{"compound": "sublimation 1/2 Ga2(C6H14NO)2(Me)4(s) → GaC8H20NO(g) (C6H14NO has SMILES CC(C)N([O-])C(C)C)", "system": "hypothetical molecular solid isotypic with the aluminum analogue, P-1, Z(primitive) = 1", "method": "rev-vdW-DF2", "remark": "this method missed its lab check on differences between like compounds; probably too high, as the crystal has no thermal expansion or disorder", "Δ_subS at 298 K and 1 bar [J/(mol K)]": 251}
{"compound": "solid Fe(C5H4I)(C5H5) (C5H4I has SMILES Ic1cc[cH-]c1)", "system": "molecular crystal, space group Pc, 4 formula units per primitive cell", "method": "rev-vdW-DF2", "remark": "this method missed its lab check on differences between like compounds; probably too high, as the crystal has no thermal expansion or disorder", "Δ_subS at 298 K and 1 bar [J/(mol K)]": 197}
{"compound": "solid C8H24B2N2 (SMILES CC(C)(C)[NH+]1[BH2-][NH+](C(C)(C)C)[BH2-]1)", "system": "molecular solid, SG Pbca, 4 f.u./cell", "method": "rev-vdW-DF2", "remark": "this method missed its lab check on differences between like compounds; probably too high, as the crystal has no thermal expansion or disorder", "Δ_subS at 298 K and 1 bar [J/(mol K)]": 201}
{"compound": "solid Au(C12H27P)(C6H9) (C12H27P has SMILES CC(C)(C)P(C(C)(C)C)C(C)(C)C, C6H9 has SMILES [C-]#CC(C)(C)C)", "system": "molecular crystal, orthorhombic Pna2_1, primitive cell with 4 formula units", "method": "rev-vdW-DF2", "remark": "this method missed its lab check on differences between like compounds; probably too high, as the crystal has no thermal expansion or disorder; a very soft mode may overstate the entropy and pressure", "Δ_subS at 298 K and 1 bar [J/(mol K)]": 244}
{"compound": "solid Fe(C8H7F3NOS)2 (C8H7F3NOS has SMILES Cc1nc(C=C([O-])C(F)(F)F)sc1C)", "system": "molecular crystal in the C2/c structure, primitive cell of 4 formula units", "method": "rev-vdW-DF2", "remark": "this method missed its lab check on differences between like compounds; probably too high, as the crystal has no thermal expansion or disorder", "Δ_subS at 298 K and 1 bar [J/(mol K)]": 276}
{"compound": "sublimation 1/2 Ga2(C7H10F6NO2)2(Me)4(s) → GaC9F6H16NO2(g) (C7H10F6NO2 has SMILES COCCNCC([O-])(C(F)(F)F)C(F)(F)F)", "system": "molecular crystal, P21/c symmetry, primitive-cell Z = 2, hypothetical structure with the In analogue as template", "method": "rev-vdW-DF2", "remark": "this method missed its lab check on differences between like compounds; probably too high, as the crystal has no thermal expansion or disorder; the molecule's bonds changed as the crystal relaxed, so its structure may be wrong", "Δ_subS at 298 K and 1 bar [J/(mol K)]": 240}